First-principles data

Within r2SCAN on rescaled PBEsol geometries, cleavage through a sheet of Be on Co sites in the (0001) plane of Co (P63/mmc) (4.78 Be per nm² or 1 per 4 primitive cells of the plane, neutral cell, cut between atomic planes 1.98 Å apart) (remark: not checked against measurements) is found to have a change in work of separation per Be solute atom vs. the undoped crystal, without surface relaxation of -0.19 eV, a rigid-block cohesive strength estimated at the separation of maximum traction in PBEsol of 33.5 GPa and an estimated change in peak cohesive stress (σ_max − σ_max,pure)/σ_max,pure at the PBEsol peak-traction opening of -3.5 %.